the reaction Ti(CH2)* → Ti* + CH2* on Si/Ti-terminated C54-TiSi2(131) (axes a < b < c) was studied in harmonic transition-state theory on rev-vdW-DF2 (remark: this method missed its lab check on barriers), where its log10(kf/s⁻¹) at 200 °C equals 8.9, its log10(kf/s⁻¹) at 300 °C equals 9.6, its log10(kf/s⁻¹) at 400 °C equals 10.2 and its log10 of the reverse rate constant in s⁻¹ at 300 °C, per site at unit coverages equals 8.8.